r2SCAN meta-GGA predicts that an O atom (bonded to 3 In; 3.68 Å from the defect) at interstitial H (charge -1; as a hydroxyl; nearest metals In at 2.5 Å, In at 2.7 Å, In at 2.9 Å, In at 2.9 Å and In at 3.1 Å) in amorphous In2O3 (remark: not checked against measurements; a learned potential made the glass; the structure isn't a minimum in HSE06; it may ionize in a larger cell; metals trap two of the electrons, and in HSE06 such forms are almost never as stable as charge +1; without the cell's charged background, about 0.2 eV higher per unit of positive charge; with the core hole its sign may differ) has an O 1s binding energy shift without final-state effects, relative to the O average in the defect-free film of -0.24 eV and an initial-state O 1s core-level shift (CLS) from the same atom's binding energy in the pristine structure of 0.17 eV.
r2SCAN meta-GGA gives an H atom (neighbours In at 1.72 Å (which has 5 O); nearest O at 2.52 and 2.56 Å) at an O vacancy holding one H (charge -1; as H on metal; the missing O was bonded to 3 In and 1 Ga; nearest metals Ga at 1.7 Å, In at 1.9 Å, In at 2.4 Å, In at 2.5 Å and In at 3.6 Å) in amorphous In-Ga oxide (In:Ga = 3:1) (remark: such values missed their lab check, which had only other elements; a learned potential made the glass; it may ionize in a larger cell; metals trap two of the electrons, and in HSE06 such forms are almost never as stable as charge +1) a ²H quadrupole coupling constant C_Q of 0.064 MHz and an asymmetry parameter η of the electric field gradient tensor of 0.04.
HSE06 on r²SCAN geometries predicts that an O atom (bonded to 1 In and 3 Zn; 2.77 Å from the defect) at interstitial H (charge -1; as H on metal; nearest metals In at 1.9 Å, In at 2.0 Å, Zn at 2.8 Å, In at 2.9 Å and Zn at 3.1 Å) in amorphous In-Zn oxide (In:Zn = 1:2) (remark: such values missed their lab check; a learned potential made the glass; usually not the lowest form at this charge) has a ¹⁷O C_Q of -2.09 MHz.
r2SCAN meta-GGA gives Na incorporated on the Pb sublattice in orthorhombic PbZrO3 (4h Wyckoff site, 8 O neighbours, mean distance 2.73 Å) (remark: this charge state isn't settled) a sodium Bader net charge at a total defect charge of +1 of 0.90 e.
LAK on r²SCAN geometries gives a Zn atom (bonded to 4 O; 3.76 Å from the defect) at an O vacancy (charge +2; the missing O was bonded to 4 Zn; nearest metals Zn at 2.0 Å, Zn at 2.1 Å, Zn at 2.3 Å, Zn at 2.5 Å and Zn at 3.3 Å) in amorphous indium-zinc oxide (1:5 In:Zn) (remark: such values missed their lab check; a learned potential made the glass; includes a lasting rearrangement of the glass) a ⁶⁷Zn quadrupole coupling C_Q (eQV_zz/h) of 17.6 MHz.
r2SCAN meta-GGA predicts that interstitial Ti in InAlP2 in P-4m2 (remark: the spin is unsure; a lower state may be missing) has a N_unpaired (q = +4) of 0.0, a N_unpaired (q = +3) of 1, a N_unpaired (q = +2) of 2, a N_unpaired (q = +1) of 3, a N_unpaired (q = 0) of 4 and a μ_Ti in the PAW sphere at defect charge state q = +3 of 0.59 μ_B.
harmonic transition-state theory on optB88-vdW//rev-vdW-DF2 predicts that the reaction Ru(PhEt)(chd)* → Ru(cyclo[CH2CHCHCHCHCH])(PhEt)* + H* on Ru(10-15) precovered with 5.9 NH per nm² (1.69 nm² cell, PhEt: ethylbenzene, chd: 1,3-cyclohexadiene) (remark: the same calculation in rev-vdW-DF2 missed its lab check on clean surfaces' barriers; a bond is so stretched that an adsorbate may be little more than its pieces; the layer rearranges into a higher form than its reference, and a lower one may exist; an adsorbate's ring lies on the surface, and has nearly left its metal; it may split as it lands; the barrier may be far too high, as the path may not begin at the reactant's lowest pose; the search may have missed a lower arrangement of the layer; the barrier may be too low, as DFT didn't follow the whole path; may be too fast, as any rise to the separated fragments isn't counted) has a log10(kf/s⁻¹) at 200 °C of 5.6, a log10(kf/s⁻¹) at 300 °C of 6.8 and a log10(kf/s⁻¹) at 400 °C of 7.7.
r²SCAN+rVV10 gives the reaction Ge-Ge + NH3 → Ge-NH2 + H-Ge of one molecule with one Ge-Ge bond in a-GeSe (at a 2.64 Å bond chosen as representative, where the Ge under attack is bound to 2 Se and 1 Ge and the departing Ge to 2 Se and 2 Ge, the latter's back bonds at 109°, 111° and 131° to the bond) (remark: this method missed its lab check on reaction energies; a learned potential made the glass; other bonds change too; includes a lasting rearrangement of the glass) a ΔG_rxn (25 °C, each gas at 1 bar) of 2.38 eV, a ΔG_rxn (400 °C, each gas at 1 bar) of 3.02 eV and a ΔG_rxn (900 °C, each gas at 1 bar) of 3.81 eV.
r2SCAN meta-GGA gives Pt on C's site in C in Fd-3m (net spin 1 μB at charge +1 and 0 μB at charge 0) (remark: the spin is unsure; this method missed its lab check) a (+/0) thermodynamic transition level above the valence band edge of 2.08 eV and a (+/0) thermodynamic transition level below the conduction band edge of 2.28 eV.
r2SCAN meta-GGA predicts that Ga-site Be at an a-type TED in hexagonal GaN in P6_3mc (Burgers vector 1/3⟨11-20⟩, line along [0001], glide plane (1-100), core structure: 5/7 ring, one defect per 10.4 Å of line) has a shortest bond length of Be at the dislocation core in the +1 charge state of 1.64 Å, a Löwdin Q(Be), core site, charge state +1 of 1.55 e, a distance of the lowest-energy site from the dislocation core centre, charge state +1 of 1.4 Å and an excess Voronoi volume of its most stable site in the clean dislocation core, for charge state +1 of 12.8 %.
TASK on r²SCAN+rVV10 geometries predicts that a shorted capacitor of tetragonal (P4mm) PbTiO3 (001) between Ir(001) electrodes (16 cation planes thick, ending in TiO2 below and PbO above, fcc Ir strained to fit the film, abrupt single-domain model) (remark: not checked against measurements; carriers spilled into the film in r2SCAN+rVV10, so barriers and fields reflect a pinned band edge, not the interface) has a Δ[(φn,top + φn,bottom)/2] between polarization states (up − down) of 0.86 eV.
rev-vdW-DF2//r²SCAN+rVV10 predicts that the reaction O-SiH2(NEt2)* + O3 → O-SiH2(NEtCHMe-OOOH)* (oxidant's insertion; following O-H* + SiH2(NEt2)2 → O-SiH2(NEt2)* + HNEt2; the grafted Si is bonded to one O of the surface) on hydroxylated (101) surface of α-cristobalite SiO2, 4.9 OH nm⁻², all single silanols (1.63 nm² surface cell) (remark: not checked against measurements; one determinant describes ozone poorly; other bonds change too) has a transition-state energy relative to an intermediate of 0.17 eV, an apparent barrier referenced to separated reactants of -0.32 eV and a reverse barrier of 1.58 eV.
DFT-LDA predicts that TiO2:Zn,Sb (rutile, 1 Zn_Ti + 2 Sb_Ti in 16 f.u.) (lowest-energy configuration found, zero stress, Fmm2, ideal rutile axes a ≤ b) (remark: not checked against measurements; the rutile cell can't hold a distortion that may lower it) has an a-axis lattice constant of 4.577 Å, a cell length b of 4.577 Å, a c-axis length of 2.948 Å, a V_cell/Z of 30.87 Å^3 and a largest cell-angle deviation Δθ_max from 90° of 0.2 °.
DD-PBE0 on HSE06 geometries predicts that Sn on Si's site next to interstitial Cr in diamond cubic Si in Fd-3m (charge +1, spin 5/2, about C2v symmetry, nucleus: Si with 4 Si at 2.35 to 2.42 Å and 1 Cr at 2.74 Å, 2.74 Å from the atom with the most spin) has a spin density integrated over the atom's Voronoi cell of 0.063 electrons.
r2SCAN meta-GGA predicts that Al-site W at the commensurate RuAl(110)/TaN(0001) heterointerface, with TaN in the WC structure type and Ta-terminated (Al replaced by a solute atom 3.2 Å from the interface, coverage one solute per 1.51 nm², 6 and 10 surface cells matched, relative rotation 24.7°, TaN strained 1.6% and -0.5%) (remark: not checked against measurements; an idealized interface, with no sites tried inside the TaN) has a solute segregation energy, referenced to a substitutional site in bulk RuAl (negative values favour segregation) of 0.14 eV.
HSE06 on r²SCAN geometries predicts that an extra Co atom in amorphous AlN (charge +1, Fermi level at mid-gap, mean over cells' lowest sites) (remark: not checked against measurements; a learned potential made the glass) has an insertion energy relative to an isolated Co atom of -2.57 eV.
r²SCAN ΔSCF gives an O atom (neighbours Ga at 1.88 Å (which has 4 O), Ga at 2.01 Å (4 O), Zn at 2.07 Å (4 O), In at 2.24 Å (5 O); 2.52 Å from the defect) at an O vacancy (charge +2; the missing O was bonded to 2 Ga and 1 Zn; nearest metals Ga at 1.8 Å, Zn at 1.9 Å, Ga at 2.7 Å, Ga at 2.7 Å and Ga at 3.4 Å) in amorphous In-Ga-Zn oxide (In:Ga:Zn = 2:1:1) (remark: not checked against measurements; a learned potential made the glass; without the cell's charged background, about 0.2 eV higher per unit of positive charge) an O 1s core-level binding energy shift relative to the O average in the defect-free film of 1.08 eV.
r²SCAN ΔSCF on r²SCAN+rVV10 geometries gives a surface Ta atom (bonded to 5 O, and to O of the adsorbate; 1.9 Å below the adsorbate-free surface's top heavy atom) beside intact adsorbed EtOH on a-Ta2O5 (4.7 OH/nm²) (adsorbate coverage of 0.79 per nm²) (remark: its lab check passed, but had no case like this; one small patch, and a learned potential made the glass; the surface is metastable, as it has a lower form; less sure for a transition metal in a compound) a ΔBE(Ta 4f7/2) vs. the substrate peak of 0.36 eV, an initial-state contribution to the Ta 4f7/2 core-level shift relative to the substrate peak of 0.20 eV and a screening component of the substrate-referenced tantalum 4f7/2 binding-energy shift of 0.16 eV.
optB88-vdW//rev-vdW-DF2 gives RhF6 adsorbed on Si-terminated MnP-type RhSi(011) (axes b < a < c) precovered with 7.6 CH3 per nm² (surface cell area 1.58 nm²) (remark: the same calculation in rev-vdW-DF2 missed its lab check on clean surfaces; the layer rearranges into a higher form than its reference, and a lower one may exist; the search may have missed a lower arrangement of the layer) a chemisorption or physisorption energy (negative if bound) of -4.98 eV.
CCSD(T)//ωB97X-D3(BJ) gives the gas-phase dissociative electron attachment e⁻ + SnCl2(NMe3) → SnCl(NMe3) + Cl⁻ (remark: not checked against measurements) a minimum energy thermochemically required for the reaction at 0 K of 0.64 eV.
DD-r²SCAN gives Os incorporated on the Sn sublattice in tetragonal rutile SnO2 (N↑ − N↓ equivalent to 2 μB at q = +2 and 3 μB at q = +1, higher-lying local minimum at q = +2) (remark: such values missed their lab check) a vertical photoluminescence energy for electron capture at charge +2 of 1.99 eV, a vertical absorption energy for exciting an electron from the defect at charge +1 to the conduction band of 3.76 eV, a vertical emission energy for radiative hole capture at charge state +1 of 0.23 eV and a Franck-Condon photoionization energy for hole release from charge +2 of 2.00 eV.
r2SCAN meta-GGA gives Al on Zn's site next to Na on Zn's site in wurtzite ZnO in P63mc (charge 0, C1 symmetry, local vibrational mode: the 5th highest of 7, in a phonon gap) an angle of the mode eigenvector to the crystallographic c axis at the defect's aluminum atom of 71 °.
BEEF-vdW on rev-vdW-DF2 geometries gives an ordered monolayer of the carboxylic acid C7H5F9O2 (R-COOH → RCOO* + ½ H2, R = 1H,1H,2H,2H-perfluorohexyl) on Cu(100) (clean surface) (2.63 molecules per square nanometre, with 1 in the computational cell) (remark: not checked against measurements) an energy change per molecule on reaction of the gas with the uncoated surface (negative if energy is released) of -1.04 eV and a Φ_bare of 4.73 eV.
HSE06 on r²SCAN geometries gives an O atom (bonded to 2 Ga; 3.78 Å from the defect) at an O vacancy (charge 0; the missing O was bonded to 3 Ga; nearest metals Ga at 1.4 Å, Ga at 1.7 Å, Ga at 2.5 Å, Ga at 3.3 Å and Ga at 3.4 Å) in amorphous Ga2O3 (remark: such values missed their lab check; a learned potential made the glass) a ¹⁷O C_Q of 5.65 MHz.
HSE06 hybrid DFT gives C on Al's site next to Ca on Al's site in alpha-Al2O3 in R-3c (charge +1, spin 1/2, about C1 symmetry, nucleus: C with 3 O at 1.28 to 1.30 Å, part of the defect, 2.71 Å from the atom with the most spin) (remark: a lower, rearranged state exists) a ¹³C hyperfine tensor eigenvalue with the smallest absolute value of -0.53 MHz, an intermediate-magnitude principal value of the ¹³C hyperfine tensor of -0.81 MHz, a principal ¹³C hyperfine coupling constant of largest magnitude of 1.58 MHz and a core-polarization contribution to the ¹³C isotropic hyperfine coupling constant of -0.03 MHz.
ωB97M-V//ωB97X-D3(BJ) predicts that the gas-phase dissociation AsCl2(NiPr2)⁺ → AsCl2 + NiPr2⁺ (rearranged) (remark: not checked against measurements; the ion is at best metastable) has a dissociation energy at 0 K of -0.87 eV.
harmonic transition-state theory on RPBE//rev-vdW-DF2 gives the reaction Al(CH3)3* → Al(CH3)2* + CH3* on Al/Ni-terminated NiAl(110) precovered with 3.0 Me-amd per nm² (1.64 nm² cell, Me-amd: N,N'-dimethylacetamidinate) (remark: the saddle has no imaginary mode on a rigid slab) a log10 of the reverse reaction rate per site in s⁻¹ at unit coverages and 300 °C of 2.4 and a log10 of the reactive sticking probability at 300 °C, assuming no blocking by the layer of -39.4.
PBEsol on HSE06 geometries predicts that a pair made of Cl incorporated on the O sublattice and Ta incorporated on the Zr sublattice in monoclinic ZrO2 (charge +1, spin 1/2, on the O site with 3 Zr at a mean 2.09 Å, about C1 symmetry, nucleus: Zr with 7 O at 2.05 to 2.26 Å, 3.49 Å from the atom with the most spin) (remark: hardly checked against measurements for such a metal; the isotropic part is numerically unsure by about 3 MHz; the isotropic part lacks core polarization) has an isotropic component of the ⁹¹Zr hyperfine tensor of -5.03 MHz.
PBEsol ΔSCF on r²SCAN+rVV10 geometries predicts that a surface O atom (bonded to 3 Hf, and to Ti of the adsorbate; 1.2 Å below the adsorbate-free surface's top heavy atom) beside intact adsorbed Ti(OiPr)4 on hydroxylated monoclinic HfO2(-111), with 2.3 terminal OH and 2.3 bridging OH per nm² (coverage 0.57 per nm²) (remark: its lab check passed, but had no case like this) has an O 1s core ionization energy (relative to the vacuum level of the surface with no adsorbate, calibrated using one experimental peak) of 535.06 eV and a ΔBE(O 1s) vs. the substrate peak of -0.28 eV.
harmonic transition-state theory on rev-vdW-DF2 predicts that the reaction HCOOH* → COOH* + H* on Rh(111) precovered with 3.0 PF3 per nm² (1.01 nm² cell) (remark: this method missed its lab check on clean surfaces' barriers; any barrier to entering the layer is left out) has a log10 of the reactive sticking probability at 300 °C, assuming no blocking by the layer of -0.6.
RPBE predicts that B diffusion along the coherent interface of W(001) with TiN(001) (matched at 1:1 surface cells, rotated by 0°, TiN strained by 5.9% and 5.9%) (remark: the same calculation in r2SCAN missed its lab check; an idealized interface) has an energy change on segregation from the lowest-energy site in bulk W (negative if energetically favourable) of -1.43 eV.
rev-vdW-DF2 predicts that an ordered monolayer of the thiol C7H8S (R-SH → RS* + ½ H2, R = benzyl) on Pt(111) (clean surface) (5 molecules per square nanometre, with 2 in the computational cell) has an average number of bonds between adsorbate and surface, Nb of 2 per molecule and an average distance from the adsorbate's S to the surface Pt atoms it is bonded to of 2.33 Å.